First-principles data

HSE06 on r2SCAN geometries gives a Zn atom (bonded to 4 O; 3.85 Å from the defect) at interstitial H (charge -1; as a hydroxyl; nearest metals Zn at 2.3 Å, Zn at 2.4 Å, Zn at 2.5 Å, In at 2.9 Å and Zn at 2.9 Å) in amorphous mixed oxide of indium, gallium and zinc in the atomic proportions 5:1:6 (remark: such values missed their lab check; a learned potential made the glass; it may ionize in a larger cell; metals trap two of the electrons, and in HSE06 such forms are almost never as stable as charge +1; includes a lasting rearrangement of the glass) a ⁶⁷Zn quadrupolar coupling constant C_Q of 20.8 MHz.

LAK on r2SCAN geometries predicts that an O atom (neighbours Ga at 1.89 Å (which has 5 O), Ga at 1.90 Å (3 O), In at 2.16 Å (6 O), Zn at 2.32 Å (5 O); 3.0 Å from the defect) at an O vacancy with one H 2.3 Å away (charge 0; as H on metal; the missing O was bonded to 1 Ga and 2 Zn; the metals nearest to the vacant site are Ga at 1.7 Å, Zn at 1.8 Å, Zn at 2.2 Å, Zn at 2.6 Å and Ga at 3.2 Å) in amorphous In-Ga-Zn oxide (In:Ga:Zn = 1:3:6) (remark: not checked against measurements; a learned potential made the glass; this form is never the stable one in HSE06) has a ¹⁷O isotropic hyperfine coupling constant of -40.5 MHz, a ¹⁷O hyperfine principal value (smallest in magnitude) of -33.8 MHz, a principal ¹⁷O HFCC (middle in magnitude) of -34.0 MHz and a principal value of A(¹⁷O) with the largest magnitude of -53.8 MHz.

hybrid DFT (HSE06) gives the (Bi_Si–C_Si) defect complex in diamond cubic silicon [Fd-3m] (charge 0, spin 1/2, about C3v symmetry, nucleus: Si with 3 Si at 2.33 to 2.34 Å and 1 Bi at 2.65 Å, 4.42 Å from the atom with the most spin, mean of 3 alike) a spin density integrated over the atom's Voronoi cell of 0.082 electrons, a s-orbital spin population in the atom's PAW sphere of 0.003 electrons, a spin-up minus spin-down p occupation in the atom's PAW sphere of 0.026 electrons and an integrated d spin density inside the atomic PAW sphere of 0.001 electrons.

DFT (r2SCAN) gives an In atom (neighbours O at 2.07, 2.09, 2.14, 2.15 and 2.24 Å; nearest metal Zn at 2.92 Å; 2.34 Å from the defect) at an O vacancy (charge +2; the missing O was bonded to 2 In and 1 Zn; nearest metals Zn at 2.3 Å, In at 2.3 Å, In at 2.5 Å, Zn at 3.0 Å and Zn at 3.1 Å) in amorphous InZnO_x (In/Zn = 5/1) (remark: not checked against measurements; a learned potential made the glass; without the cell's charged background, about 0.2 eV higher per unit of positive charge; with the core hole its sign may differ) an initial-state contribution to the In 1s binding energy shift from the average over In atoms in the defect-free film of 0.36 eV and a change in the atom's initial-state In 1s binding energy on introducing the defect of 1.01 eV.